Computed values

Co1 Cu3 Pt2 (space group Pmmm, orthorhombic) was studied in EAM (force field), where its volume equals 12 Å³/atom.
Within r2SCAN, Ag3 Na1 Te4 V1 (space group P-43m, cubic) is found to have a density of 5.300 g/cm³, a mean distance to the nearest neighbour of 2.725 Å, a lattice constant a of 6.577 Å and a mean distance from the V site to its 4 nearest neighbours of 2.622 Å.